Calculated properties

At the HSE06 hybrid DFT level, a substitutional In impurity at the Hf site (8-fold site) in Hf$_5$Ge$_3$ [#193] (substituted fraction x = 1/20) shows an electronic density of states near the Fermi level (within about 0.4 eV) of 0.388 states/eV per atom.
At the DFT-LDA level, Ta$_4$NbTe$_4$ [#87] shows an electronic density of states near the Fermi level (within about 0.4 eV) of 0.599 states/eV per atom.
At the DFT-LDA level, As substituting for Ge in MgAu6Ge [P4/mmm] (1 in 4) shows an electronic density of states near the Fermi level (within about 0.4 eV) of 0.330 states/eV per atom.
According to DFT (PBEsol), a neutral Rh-site vacancy in CaRh$_4$P$_3$ [#123] (calculated in a cell of 32 atoms) has an electronic density of states near the Fermi level (within about 0.4 eV) of 0.390 states/eV per atom.
At the DFT (PBEsol) level, a substitutional Hg impurity at the Ga site in TaCuGa$_2$ [#123] (substituted fraction x = 1/16) shows an electronic density of states near the Fermi level (within about 0.4 eV) of 0.242 states/eV per atom.
At the r²SCAN+SOC level, TiTaSn$_4$ [#140] shows an electronic density of states near the Fermi level (within about 0.4 eV) of 0.567 states/eV per atom.
At the HSE06 hybrid DFT level, MnAl5 [P21/m] shows an electronic density of states near the Fermi level (within about 0.4 eV) of 0.339 states/eV per atom.
At the mBEEF level, a substitutional Ir impurity at the Co site in TaRuCoAl [#216] (substituted fraction x = 1/8) shows an electronic density of states near the Fermi level (within about 0.4 eV) of 0.315 states/eV per atom, a spin polarisation of the electronic states near the Fermi level of 96.51 %, a total spin moment m$_s$ of the cell of 7.994 μ_B and a largest on-site spin moment of 1.468 μ_B.
At the r2SCAN meta-GGA level, a neutral Cu-site vacancy (site 1 of 5) in CoAgCu$_5$ [#107] (calculated in a cell of 35 atoms) (remark: doubtful: the cells may be in different spin or electronic states, so their differences needn't come from the stated change) shows an electronic density of states near the Fermi level (within about 0.4 eV) of 0.380 states/eV per atom, a spin polarisation of the electronic states near the Fermi level of -28.86 %, a total spin moment m$_s$ of the cell of 9.367 μ_B and a largest on-site spin moment of 1.933 μ_B.
At the DFT (PBEsol) level, Ti3TaCo8 [P-4m2] shows an electronic density of states near the Fermi level (within about 0.4 eV) of 1.402 states/eV per atom, a spin polarisation of the electronic states near the Fermi level of -5.15 % and a largest on-site spin moment of 0.162 μ_B.
At the DFT (PBEsol) level, a substitutional P impurity at the N site in Ti$_6$CN$_2$ [#136] (substituted fraction x = 1/8) shows an electronic density of states near the Fermi level (within about 0.4 eV) of 0.560 states/eV per atom.
At the HSE06 hybrid DFT level, a neutral Al vacancy in Y2PtAl [P4/mmm] (32-atom cell) shows an electronic density of states near the Fermi level (within about 0.4 eV) of 0.416 states/eV per atom.
At the HSE06 hybrid DFT level, a substitutional Cd impurity at the Ir site in Ba$_2$IrO$_4$ [#139] (substituted fraction x = 1/5) shows an electronic density of states near the Fermi level (within about 0.4 eV) of 0.286 states/eV per atom.
At the DFT (PBEsol) level, a substitutional Cr impurity at the Mo site (15-fold site) in Mo$_3$NiB$_3$ [#63] (substituted fraction x = 1/18) shows an electronic density of states near the Fermi level (within about 0.4 eV) of 0.409 states/eV per atom.
According to r2SCAN meta-GGA, Mo substituting for V (site 1 of 2) in Zr3V3C [Fd-3m] (1 in 12) has an electronic density of states near the Fermi level (within about 0.4 eV) of 1.131 states/eV per atom.
According to OFR2, a neutral Li vacancy (site 2 of 2) in Li2CuAs [P-3m1] (32-atom cell) has an electronic density of states near the Fermi level (within about 0.4 eV) of 0.097 states/eV per atom.